Computed values

1. an interstitial O2 molecule in amorphous In-Ga-Zn oxide (In:Ga:Zn = 1:3:2), mean over sites beside voids: r2SCAN (remark: a learned potential made the glass; not checked against measurements; it may sooner change its charge at most sites; a lower hop is often missed; one hop doesn't show how mobile it is; the sites that gave a value needn't be typical) lowest single-hop barrier (charge 0, O2 moves to another place) 1.75 eV
2. interstitial F in non-crystalline Ga-Zn oxide of metal ratio Ga:Zn = 1:1, site mean: HSE06 (relaxed in HSE06) (remark: a learned potential made the glass; not checked against measurements; a lower hop is often missed; one hop doesn't show how mobile it is) lowest single-hop barrier (charge -1, F moves to another place) 1.05 eV
3. interstitial O in non-crystalline In-Zn oxide of metal ratio In:Zn = 1:1, site mean: DD-PBE0 (remark: a learned potential made the glass; not checked against measurements; it may sooner change its charge at most sites; a lower hop is often missed) lowest single-hop barrier (charge 0, the O-O bond passes to another pair of O) 1.56 eV
4. an interstitial N2 molecule in amorphous In-Zn oxide (In:Zn = 1:2), mean over sites beside voids: DD-PBE0 (remark: a learned potential made the glass; not checked against measurements; a lower hop is often missed; one hop doesn't show how mobile it is) lowest single-hop barrier (charge 0, N2 moves to another place) 1.69 eV
5. H at an interstitial site in amorphous In-Hf-Zn oxide (In:Hf:Zn = 3:1:2 at. ratio), site mean: DD-PBE0 (remark: a learned potential made the glass; not checked against measurements) lowest single-hop barrier (charge +1, the proton moves to another O) 0.67 eV
6. H at an interstitial site in amorphous In-Sn-Zn oxide (In:Sn:Zn = 3:1:2 at. ratio), site mean: HSE06 (relaxed in HSE06) (remark: a learned potential made the glass; not checked against measurements; only 6 of 18 sites gave a value; in r2SCAN it would probably ionise first at some sites; a larger cell would probably lower r2SCAN's barrier at most sites) lowest single-hop barrier (charge -1, from H on metal to a hydroxyl) 0.84 eV
7. interstitial H in non-crystalline In-Ta oxide of metal ratio In:Ta = 5:1, mean over 6 sites with 3 In around the hydroxyl's O: HSE06 (remark: a learned potential made the glass; not checked against measurements) lowest single-hop barrier (charge +1, the proton moves to another O) 0.60 eV
8. interstitial N2 molecule in 1:1:4 amorphous In-Ga-Zn oxide (ratio In:Ga:Zn), average over sites adjacent to voids: DD-PBE0 (remark: a learned potential made the glass; not checked against measurements; a lower hop is often missed; one hop doesn't show how mobile it is) lowest single-hop barrier (charge 0, N2 moves to another place) 1.78 eV
9. H at an interstitial site in amorphous In-Sn-Zn oxide (In:Sn:Zn = 4:1:1 at. ratio), site mean: HSE06 (relaxed in HSE06) (remark: a learned potential made the glass; not checked against measurements; in r2SCAN it would probably ionise first at some sites; a larger cell would probably lower r2SCAN's barrier at some sites) lowest single-hop barrier (charge -1, H moves among the metals) 0.75 eV
10. interstitial H in amorphous In-Hf oxide (In:Hf = 5:1), mean over sites: DD-PBE0 (remark: a learned potential made the glass; not checked against measurements; only 7 of 18 sites gave a value; in r2SCAN it would probably ionise first at some sites; a larger cell would probably lower r2SCAN's barrier at some sites) lowest single-hop barrier (charge -1, from H on metal to a hydroxyl) 0.87 eV
11. V_O defect in amorphous In-Nb oxide, In/Nb = 5/1, site mean: HISS (remark: a learned potential made the glass; not checked against measurements; only 5 of 12 sites gave a value; in r2SCAN it would probably ionise first at most sites; a larger cell would probably lower r2SCAN's barrier at most sites) lowest single-hop barrier (charge 0, the vacancy moves) 1.93 eV
12. F at an interstitial site in amorphous In-Ga-Zn oxide (In:Ga:Zn = 3:1:2 at. ratio), site mean: HSE06 (remark: a learned potential made the glass; not checked against measurements; a lower hop is often missed; one hop doesn't show how mobile it is) lowest single-hop barrier (charge -1, F moves to another place) 1.03 eV
13. H_O in a-SnZnO (Sn:Zn = 1:2), site mean: HSE06 (remark: a learned potential made the glass; not checked against measurements) lowest single-hop barrier (charge +1, from H on metal to a hydroxyl) 1.00 eV, lowest single-hop barrier (charge +1, H moves among the metals) 1.77 eV
14. interstitial F in amorphous In-Ga-Zn oxide (In:Ga:Zn = 1:2:1), mean over 4 sites with 2 Ga around the defect's anion: HSE06 (remark: a learned potential made the glass; not checked against measurements; a lower hop is often missed; one hop doesn't show how mobile it is) lowest single-hop barrier (charge -1, F moves to another place) 1.15 eV
15. a-InGaZnO4 containing one V_O (cooling rate = 3 K/ps), 3-site average, local environment of the O site: 1 In, 1 Ga, 1 Zn: HSE06 (remark: a learned potential made the glass; not checked against measurements) lowest single-hop barrier (charge +2, the vacancy moves) 0.76 eV